Calculated properties

RuNi4 (I4/m), neutral C interstitial, 30-atom cell, Ru-rich / r²SCAN / defect formation energy: 0.7 eV
lithium neptunium oxide Li4NpO5 (I4/m, no. 87), neutral Li interstitial (Li_i), 30-atom cell, from the pure elements / HSE06 (remark: doubtful: it includes the strain energy of another functional's geometry) / defect formation energy: -0.6 eV